1. ordered Mg0.25Hg0.75Cl2 (R-3m, rhombohedral): r2SCAN+rVV10 field gradient Vzz (Mg) 0.184 ×10²¹ V/m², field gradient's asymmetry (Mg) 0.00, quadrupole coupling size (Mg) 0.887 MHz, highest NQR line (Mg) 0.266 MHz
2. CH3O3 (P21/c, monoclinic): r2SCAN+rVV10 shifted to the HSE06 gap onset of direct absorption at 1 per μm 5.25 eV, theoretical onset above band gap 0.09 eV, onset of direct absorption at 10 per μm 6.66 eV, direct absorption at 589 nm 0.00 per μm, efficiency of an ideal solar cell 0.5 μm thick by direct absorption 0.0 %